{"formula": "amorphous CaMgSi2O6", "case": "reaction Ca-O + H2O → Ca-OH + H-O of one molecule with one Ca-O bond, at one 2.56 Å bond picked as typical, with the attacked Ca bonded to 7 O, and the leaving O to 1 Si, 1 Mg and 2 Ca at angles of 92°, 93° and 96° to the bond, in the product", "xc": "r²SCAN+rVV10", "remark": "a learned potential made the glass; other bonds change too; the molecule falls apart with no barrier", "distance between the attacked Ca and the leaving O [Å]": 3.73, "distance between the attacked Ca and the O of the molecule [Å]": 2.26, "d(O_molecule–H_transferred) [Å]": 3.37, "distance d(O–H) between the leaving and transferred atoms [Å]": 0.99}